Computed values

Q: What does DFT (PBEsol) give for a neutral missing Ba atom (v_Ba) in NaBaAgSnS4 (I-4) (32-site supercell, all Δμ = 0 relative to the elemental phases)?
A: The formation energy E_f is 5.65 eV.

Task: estimate the DFT (r2SCAN) result for a neutral missing As atom (v_As) in zircon-type ScAsO4 (supercell size: 36 atoms).
Answer: mean outward relaxation of the nearest neighbours around the defect -0.463 Å and largest displacement magnitude among host-lattice atoms 1.671 Å

Task: estimate the DFT (PBEsol) result for a neutral missing Co atom (v_Co) in Ti3Co2Ga3 (P31m) (supercell size: 24 atoms).
Answer: mean density of states in a window of roughly ±0.4 eV centred on EF 0.655 states/eV per atom

Task: estimate the DFT (r2SCAN) result for Pb on the Au site (Pb_Au) (site 2 of 2) in Tl2Au4S3 (Pmmn) (1 out of 16).
Answer: substitution energy 0.90 eV

Q: What does vdW-DF3-opt1 give for a neutral B interstitial in Pt8PdCu2 (P-1) (33-atom cell, from the pure elements) (remark: doubtful: it includes the strain energy of another functional's geometry)?
A: The formation energy E_f is -0.32 eV.

Task: estimate the rev-vdW-DF2 result for Ga on the Pb site (Ga_Pb) (site 1 of 2) in MgPb4Se5 (C2/m) (1 out of 12) (remark: doubtful: it includes the strain energy of another functional's geometry).
Answer: substitution energy 0.81 eV

Task: estimate the DFT (r2SCAN) result for Se on the Br site (Se_Br) (4-fold site) in RbBr2Cl (P-1) (1 out of 12) (remark: doubtful: it includes the strain energy of another functional's geometry).
Answer: substitution energy 1.15 eV

Task: estimate the HISS result for LuZn2(1 1 0) (Imma) (5.5 Å thick).
Answer: calculated electronic band gap 0.00 eV

Q: What does DFT (LDA) give for a neutral Mo-on-Ta antisite defect (Mo_Ta) in TaNbMo4P6 (P-6m2) (48-site supercell, all Δμ = 0 relative to the elemental phases) (remark: doubtful: it includes the strain energy of another functional's geometry)?
A: The formation energy E_f is 0.50 eV.

Task: estimate the DFT (PBEsol) result for YTaN2(11-20) (P6_3/mmc) (7.9 Å thick).
Answer: mean density of states in a window of roughly ±0.2 eV centred on EF 0.395 states/eV per atom

Q: What does PBEsol+DMFT give for Ru2Ir2Co (R3m)?
A: The max. long-lived d moment (PM state) is 0.580 μB, the max. d-shell μ_inst is 1.585 μB and the quasiparticle mass enhancement 1/Z is 1.454.

Task: estimate the hybrid DFT (HSE06) result for a neutral missing Bi atom (v_Bi) in BaCuBiTe3 (P-1) (supercell size: 36 atoms) (remark: doubtful).
Answer: net spin magnetic moment per cell 0.000 μB and maximum site-projected spin moment 0.121 μB

Task: estimate the DFT (PBEsol) result for CaZnIn2N2 (Imma) (remark: doubtful).
Answer: mean density of states in a window of roughly ±0.4 eV centred on EF 0.138 states/eV per atom

Task: estimate the hybrid DFT (HSE06) result for a neutral missing Pd atom (v_Pd) (next to 6 Cu and 6 Pd) in Pd7Cu2 (P-31m) (supercell size: 27 atoms).
Answer: mean density of states in a window of roughly ±0.4 eV centred on EF 0.817 states/eV per atom

Task: estimate the r²SCAN+SOC result for Ga substituting for Au in BaAu4Bi (F-43m) (1 in 16) (remark: doubtful: it includes the strain energy of another functional's geometry).
Answer: substitution energy 0.01 eV

Q: What does PET-OMAD-S (machine-learned potential) give for Sc3RuAg2 (P4/mmm)?
A: The K0 is 99 GPa.

Task: estimate the DFT (r2SCAN) result for a (100) film of KAgF5 (approximately 13 Å thick, indexed in the ordered unit cell, with Cl on the outermost F sites).
Answer: work function Φ 8.36 eV

Task: estimate the DD-r²SCANH result for Mg2FeTaO6 (R3) (remark: not the ground state).
Answer: calculated largest energy gap near the Fermi level 4.308 eV, calculated energy gap between occupied and unoccupied states 4.308 eV and maximum site-projected spin moment 4.148 μB

Task: estimate the TASK result for Sb on the S site (Sb_S) (site 2 of 2) in Sn2S3Se (C2) (1 out of 18).
Answer: net spin magnetic moment per cell 1 μB and maximum site-projected spin moment 0.402 μB

Q: What does hybrid DFT (HSE06) give for AgCu3Au4Sn4 (C2/m)?
A: The mean density of states in a window of roughly ±0.4 eV centred on EF is 0.256 states/eV per atom.

Measurements on bulk CdS (hexagonal, P63mc) find a band gap of 2.42 eV.
Task: estimate the HSE12s result for CdS(11-20) (R3m) (6.2 Å thick).
Answer: calculated direct band gap 2.965 eV

Q: What does HSE06+D3 give for ZnGeS3 (R-3)?
A: The lattice parameter along the a axis is 6.087 Å, the c-axis lattice parameter is 17.93 Å, the density ρ is 4.055 g/cm3, the mean nearest-neighbour (NN) spacing is 2.293 Å and the mean separation ⟨d⟩ between germanium and its 6 closest neighbors is 2.390 Å.

Task: estimate the DFT (LDA) result for VSn (P6/mmm).
Answer: atomic volume 19.0 Å³ per atom

Task: estimate the DFT (r2SCAN) result for Mn2AlO6 (P-31m).
Answer: atomic volume 9.0 Å³ per atom